| Crystal | Symmetry | System | Functional | Remark | Result |
|---|---|---|---|---|---|
| gaseous TaHF4 | - | - | ωB97X-D3(BJ) | - | dipole moment μ 0.06 D |
| substitutional gallium impurity on a host site 3.9 Å below the stepped (101̄5) face of ruthenium | - | - | r2SCAN+rVV10 on rescaled rev-vdW-DF2 geometries | the same calculation in rev-vdW-DF2 missed its lab check on pure metals | energy change on replacing one ruthenium atom with gallium drawn from gaseous GaH₃ less 3/2 H₂, the removed atom going to solid ruthenium -1.76 eV |
| gas-phase dissociation MoF5(SMe)⁻ → MoF4(SMe) + F⁻ | - | - | ωB97M-V//ωB97X-D3(BJ) | not checked against measurements | dissociation energy (T = 0 K) 3.64 eV |
| InGaZnO₄ in a low-density amorphous state at 4.75 g/cm³ | - | O atom (bonded to 2 In, 1 Ga and 1 Zn; 2.34 Å from the defect) at an O vacancy (charge +2; the missing O was bonded to 1 In, 1 Ga and 1 Zn; nearest metals Zn at 1.7 Å, In at 2.3 Å, Ga at 2.3 Å, Ga at 3.3 Å and Zn at 3.5 Å) | r²SCAN | such values missed their lab check; a learned potential made the glass | C_Q (e²qQ/h) of ¹⁷O -4.33 MHz; asymmetry parameter of the nuclear quadrupole interaction 0.31 |
| protonolysis reaction TiBr₄ + (CH₃)₂NNH₂ → Ti(CH₃N(CH₃)NH)Br₃ + HBr in the gas phase | - | - | r2SCAN-D4//ωB97X-D3(BJ) | the same calculation in ωB97M-V missed its lab check on transition metals' reaction enthalpies | 298 K reaction enthalpy -2.6 kJ mol⁻¹ |
| alpha-Si₃N₄ | - | arsenic interstitial defect (Asᵢ) | r2SCAN with HSE06 band edges | a lower state may be missing; the host's gap may be too narrow | (−1/−2) level relative to the valence band maximum 4.96 eV; (−1/−2) level's depth below the conduction band minimum 1.17 eV; (−2/−3) level relative to the valence band maximum 5.23 eV; (−2/−3) level's depth below the conduction band minimum 0.90 eV |
| reaction CHCHCHCHC* → CHCHCHC* + CH* on Ru/Si-terminated CsCl-type RuSi(110) | - | - | harmonic transition-state theory on r2SCAN+rVV10//rev-vdW-DF2 | the same calculation in rev-vdW-DF2 missed its lab check on barriers; the surface itself rearranges | log10(kf/s⁻¹) at 200 °C 0.2; log10(kf/s⁻¹) at 300 °C 2.4; log10(kf/s⁻¹) at 400 °C 3.9 |
| amorphous organosilica (SiCOH) with a quarter of its siloxane linkages replaced by Si-CH₂-Si (represented by Si₃₂C₁₆O₄₈H₃₂) | - | reaction Si-C + H2 → Si-H + H-C of one molecule with one Si-C bond, at one 1.88 Å bond picked as typical, with the attacked Si bonded to 2 O and 2 C, and the leaving C to 2 H and 2 Si at angles of 107°, 108° and 118° to the bond | r2SCAN on r2SCAN+rVV10 geometries | barely checked against measurements; the glass is a bond-switching model; other bonds change too; probably about 0.2 eV too low, to judge by coupled cluster on molecules | energy of the transition state with respect to the separated reactants (free molecule and glass) 3.01 eV; energy barrier relative to the most stable pre-reaction complex at the bond 3.03 eV |
| 4H-SiC | #186 | silicon-oxygen pair (Si_C–O_C), 4H polytype, charge 0, C1 symmetry, atom: the defect's O, with 2 Si as neighbours | HSE06 at r2SCAN's lattice | - | largest wavenumber from the one-atom partial Hessian (rest of the lattice frozen) 828 cm^-1 |
| MoF6 adsorbed on bare CoSi2(111), ending in a Si-Co-Si trilayer | - | coverage 0.91 per nm², intact | r2SCAN+rVV10 | partly dissociated, with a bond stretched by over 18%; distant slab atoms move, so it may depend on the cell's size; at best metastable, as a reacted form is lower in r2SCAN+rVV10 | deformation energy of the substrate 0.61 eV; adsorbate deformation energy 4.49 eV; E_int between the deformed adsorbate and surface -8.02 eV; ΔEc,nl on adsorption (nonlocal dispersion term) -0.40 eV |
| L21 InTiCu₂ | - | r2SCAN structure | r2SCAN + Boltzmann transport with a constant mean free path | this method missed its lab check | ordinary low-field Hall coefficient RH at 295 K (negative for electrons) -2.25 ×10⁻¹⁰ m³/C |
| Mo(111) slab with a single N-for-Mo substitution at 2.5 Å depth | - | N relaxes off the site | r2SCAN+rVV10 on rescaled rev-vdW-DF2 geometries | the same calculation in rev-vdW-DF2 missed its lab check on pure metals; metastable, as a structure with a displaced host atom lies lower | energy change on replacing one molybdenum atom with nitrogen drawn from gaseous NH₃ less 3/2 H₂, the removed atom going to solid molybdenum 2.48 eV; impurity segregation energy, E(this site) − E(same site type 5.2 Å deep) -0.27 eV |
| SnHCl₂ + H⁺ + 2e⁻ channel in the electron ionization of gas-phase SnH₂Cl₂ | - | - | PBE0-D3(BJ)//ωB97X-D3(BJ) | not checked against measurements | thermochemical threshold at 0 K 16.54 eV |
| amorphous 2:3:1 indium-gallium-zinc oxide | - | In atom (with a share of the trapped electrons; neighbours O at 2.12, 2.14, 2.17 and 2.22 Å; nearest metal Ga at 2.75 Å; 3.86 Å from the defect) at interstitial H (charge -1; as a hydroxyl; nearest metals Ga at 2.5 Å, Ga at 2.7 Å, In at 2.8 Å, In at 3.0 Å and Ga at 3.2 Å) | LAK on r2SCAN geometries | such values missed their lab check, which had only other elements; a learned potential made the glass; it may ionize in a larger cell; metals trap two of the electrons, and in HSE06 such forms are almost never as stable as charge +1; the sign means little, as η is near 1 | ¹¹⁵In NQCC (C_Q) 219 MHz; asymmetry parameter of the nuclear quadrupole interaction 0.95 |
| the fcc Cu(111) / 4 atomic planes of bcc W(110) / fcc Cu(111) junction | - | listed from the bottom up, matched at 9:7:9 surface cells, strained by up to 1.7%, each crystal's close-packed rows turned from the last one's by 7° then 7°, the two leads twinned | RPBE | the same calculation in r2SCAN missed its lab check; an idealized interface | work of adhesion Wad at the W/upper Cu interface 3.09 J/m2 |
| 3R-InSe | - | titanium interstitial defect (Tiᵢ), in the growth that favours it most, with chemical potentials relative to the elements of -1.48 eV for Ti | r2SCAN+rVV10 with HSE06 band edges | a lower state may be missing; an unsure finite-size correction; not checked against measurements | energy of formation for net charge +3 with the electron chemical potential at the VBM 0.77 eV |
| gaseous Ni(NMe2)2 | - | name: bis(dimethylamido)nickel | binary-encounter-Bethe (BEB) theory on Hartree-Fock orbitals with an ωB97M-V threshold | not checked against measurements; its ionization threshold is unsure; Hartree-Fock's electronic state may differ from DFT's; a ground state's spin is unsure | total electron-impact ionization cross section at the peak 18.4 Å²; electron kinetic energy at the ionisation cross-section peak (E_peak) 80 eV |
| gas-phase reaction MoF5(OMe) → MoF5 + OMe | - | - | r2SCAN-D4//PBE0-D3(BJ) | not checked against measurements | BDE_298 288.1 kJ mol⁻¹ |
| homogeneous gas reaction in which SiCl₄ and SiH₂I₂ swap ligands to yield SiCl₃I and SiH₂ClI | - | - | r2SCAN-D4//ωB97X-D3(BJ) | not checked against measurements | 298 K reaction enthalpy 7.3 kJ mol⁻¹ |
| *TaBr₅ + *SiCl₃ → *TaBr₄ + *SiBrCl₃ on Si-terminated TaSi₂(101̄2) | - | - | rev-vdW-DF2 | this method puts whole depositions too far uphill | reaction energy with each species adsorbed separately 0.38 eV |
| hydroxylated monoclinic ZrO2(-111), with 2.3 terminal OH, 2.3 bridging OH and 2.3 H2O per nm² | - | band of the bend of OH bonded to two Zr (the higher in wavenumber of 2 such; 3 modes per cell), 1.3 nm² cell | GGA-PBEsol | not checked against measurements; rough, from few k-points | IR intensity per cell summed over both in-plane directions 310 km/mol |
| the gas-phase dissociative electron attachment e⁻ + Ir(SiH3)(CO)2 → Ir(CO)2⁻ + SiH3 | - | - | CCSD(T)//ωB97X-D3(BJ) | not checked against measurements | thermochemical threshold at 0 K 0.76 eV |
| Si(111) surface with each topmost Si atom bonded to one H atom | - | etch step (*Si)GeH2F → *SiF + GeH2(g) (GeH2 leaving), 1.15 nm² cell | rev-vdW-DF2//r2SCAN+rVV10 | r2SCAN+rVV10 missed its lab check on barriers; the products lie above the transition state; the saddle covers only part of the step | forward barrier height ΔE‡ 1.29 eV; overall activation energy (maximum energy rise from any state to any later state, desorption included) 1.47 eV |
| OsAl | Pm-3m | interstitial Os | r2SCAN + defect scattering theory | not checked against measurements; a host atom left its site as it relaxed; spin-orbit coupling would change it | Δρ0/c in the dilute limit 13.7 μΩ cm per at.% |
| amorphous HfO₂ with 6.7 OH groups per square nanometer | - | reaction O-H* + ZrCp(NMe2)3 → O-Zr(C5H5)(NMe2)2* + HNMe2 (first ligand exchange), 1.19 nm² cell | ωB97M-V//r2SCAN+rVV10 | not checked against measurements; one patch of a glass that a learned potential made | adsorption energy before reaction, E(adsorbed) − E(separated) -1.65 eV; overall reaction energy at the best site found, separated reactants to separated products -2.15 eV |
| aqueous conversion of [Cu(C2H6O7P2)(H2O)3] (square pyramidal, doublet, ligand bound by 2 phosphoryl O, protonated at alcohol O and phosphoryl O ×2) to [Cu(C2H6O7P2)(H2O)4] (square pyramidal, doublet, ligand bound by 1 phosphoryl O, protonated at alcohol O and phosphoryl O ×2) | - | balanced by liquid water; ligand, in any protonation state: 1-hydroxyethane-1,1-diphosphonate | r2SCAN-D4/SMD//B3LYP-D4 with no outer waters | not checked against measurements | standard-state Gibbs free energy change (25 °C) 8.0 kJ mol⁻¹ |
| ferroelectric TaLiO₃ | - | silicon interstitial defect (Siᵢ) | DD-RSH-CAM | this charge state isn't settled | distance between Si and its nearest neighbor O in the +2 charge state 1.64 Å |
| cleavage of the Ge–F bond of [GeF₄-F]⁻ by OH⁻ in water | - | 3 further explicit waters, etchant at 1 mol/L, associative path | DLPNO-CCSD(T)/CBS//B3LYP-D4 plus ωB97M-V/SMD solvation | this method missed its lab check; continuum solvation is poor at so high a charge | Gibbs free energy of the reactant complex relative to the separated reactants at 25 °C 38.5 kJ mol⁻¹; Gibbs energy of activation for TS1 measured from the separated reactants (Ge-O formation and H transfer, 25 °C) 45.4 kJ mol⁻¹; Gibbs energy of the addition intermediate at 25 °C measured from the isolated reactants -64.9 kJ mol⁻¹; ΔG‡(TS2) with respect to the separated reactants for Ge–F bond scission at 25 °C -9.6 kJ mol⁻¹; product-complex free energy at 25 °C, referenced to the free reactants -39.5 kJ mol⁻¹ |
| amorphous SiO₂ after drying, with exposed, strained Si and a free OH coverage of 1.4 per nm² | - | reaction SiH3Cl → SiH3* + Cl* (opening one of the surface's Si-O bonds), 1.45 nm² cell, gas at 10 Pa | transition-state theory on r2SCAN+rVV10 | this method missed its lab check on sticking probabilities; an unconfirmed saddle; one patch of a glass that a learned potential made; the product can fall back, so it assumes a further step that takes 1 s; the slab has a lower form; with estimated vibrations | lg(r_net / s⁻¹) per site, competing pathways excluded, T = 150 °C 1.5; lg(r_net / s⁻¹) per site, competing pathways excluded, T = 250 °C -0.4; lg(r_net / s⁻¹) per site, competing pathways excluded, T = 350 °C -2.4; lg(r_net / s⁻¹) per site, competing pathways excluded, T = 450 °C -3.8 |
| TS2 of the aqueous Si(OH)₃-NHBH₂ + HF + H₃O⁺ reaction (Si–N cleavage, cluster model of SiBN) | - | 3 further explicit waters, etchant at 1 mol/L, its parts already together, associative path; at this point: 2 H transfers | B3LYP-D4/C-PCM | - | Si–N distance to the leaving group 1.829 Å; magnitude of the imaginary vibrational frequency 969 cm^-1 |
| hcp Os | - | r2SCAN structure | r2SCAN + Boltzmann transport with a constant mean free path | not checked against measurements | transverse Lorentz-force magnetoresistance Δρ/ρ (mean over three axes, B × MFP = 100 T nm) 0.30 %; transverse Lorentz-force magnetoresistance Δρ/ρ (mean over three axes, B × MFP = 1000 T nm) 12 %; longitudinal Lorentz-force magnetoresistance Δρ/ρ0 (three-axis mean, B × mean free path = 100 T nm) 0.075 %; longitudinal Lorentz-force magnetoresistance Δρ/ρ0 (three-axis mean, B × mean free path = 1000 T nm) 2.5 % |
| [Mn(NH₃)₃(H₂O)₃]³⁺ in aqueous solution | - | octahedral, quintet | B3LYP-D4/C-PCM with no outer waters | - | highest harmonic vibrational frequency 3817 cm^-1 |